First-principles data

Calculations on Sr2Pt2Au (C2/c) with DFT (r2SCAN) yield an electronic density of states N(EF) with SO coupling of 0.30 per eV per atom. With DFT (r2SCAN), we obtain for Rb2SrCaF6 (P21/c) an energy separation ΔE to the next valence band of 0.00 eV. With DFT (r2SCAN), we obtain for BaAgZnF7 (P21/c) a me* (DOS) of 14 mₑ, an effective density of states for electrons at T = 300 K of 1.3e+21 cm⁻³, a ΔE to next CB (same spin) of 0.00 eV, a hole effective mass mh* of 16 mₑ, a hole density-of-states effective mass of 14 mₑ and a Nv at 300 K of 1.3e+21 cm⁻³. Calculations on Li2Nb2SeS3 (P3m1) with DFT (r2SCAN) yield a Nb 4d orbital occupancy per atom of 4.2, a normalized first moment of the occupied Nb 4d projected density of states about the VBM of -3.47 eV, a Se 4p orbital occupancy per atom of 4.6, a normalized first moment of the occupied Se 4p projected density of states about the VBM of -4.22 eV, a S 3p orbital occupancy per atom of 4.7 and a normalized first moment of the occupied S 3p projected density of states about the VBM of -4.64 eV.